DFT results

We ran rev-vdW-DF2 on monoclinic P4W [C2/c] and found that its atomic volume is 16.4 Å^3/atom.
We ran r²SCAN on rhombohedral Ca4Cl5I3 [R3] and found that its atomic volume is 30.4 Å^3/atom.
We ran HSE on triclinic HgI4Pb [P1] and found that its calculated minimum direct energy gap is 2.62 eV.
We ran r²SCAN on BaIn4Sn [P6/mmm] and found that its formation enthalpy is -0.33 eV atom⁻¹.
We ran r2SCAN+D4 on monoclinic Br2NNb [P21/m] and found that its calculated Kane energy parameter of the lowest vertical band-to-band transition is 0.00 eV.
When TiCuAl2 [P4/mmm] is calculated with anisotropic Eliashberg theory in r2SCAN, the Tc (anisotropic Eliashberg, r2SCAN) is 0.0 K.
When antiperovskite CLa3Sn is calculated with r²SCAN, the bulk resistivity at room temperature is 96.5 uOhm cm.
When orthorhombic F4Hf3O4 [Cmmm] is calculated with HSE06, of the electrons alone, at long wavelengths, the birefringence Δn is 0.229 and the n is 1.753.
We ran HSE on LuBeAlC2 [P3m1] and found that its calculated minimum direct energy gap is 2.32 eV.
When tetragonal AsCsMn [P4/nmm] is calculated with r2SCAN+rVV10, the VB1–VB2 splitting at the VBM is 0.00 eV, the minimum CB to CB+1 separation ΔE_min around the CBM is 0.00 eV and the smallest energy separation to the next band among states near the valence band maximum is 0.00 eV.
When BaAcTe2 [P4/mmm] is calculated with r2SCAN+rVV10, the minimum plasma energy over polarizations is 3.75 eV, the solar absorption efficiency of a flat surface is 63 % and the −Re(ε)/Im(ε) at a wavelength of 800 nm is 0.20.
When tetragonal Ba5K4O28W7 [P-4] is calculated with r²SCAN, the crystal density is 5.49 g/cm³, the energy relative to the most stable decomposition products is 30 meV per atom and the crystal binding energy relative to isolated atoms is 6.07 eV atom⁻¹.
When tetragonal Bi5Na2 [P4/mbm] is calculated with r2SCAN+rVV10, the crystal density is 8.74 g/cm³, the energy relative to the most stable decomposition products is 33 meV per atom, the crystal binding energy relative to isolated atoms is 2.33 eV atom⁻¹ and the DOS(EF) is 0.43 per eV per atom.
We ran full matrix elements in PBEsol, on HSE06's bands on CdGeO3 ilmenite [R-3] (carriers: electrons) and found that its μn computed using full matrix elements is 310 cm²/(V s).
We ran r²SCAN on rhombohedral AlBiO3 [R3m] (remark: without LO-TO splitting) and found that its highest Γ-point phonon frequency is 663 1/cm.
When rhombohedral InSe3Si [R-3] is calculated with G0W0 with spin-orbit coupling, the calculated energy band gap is 1.88 eV.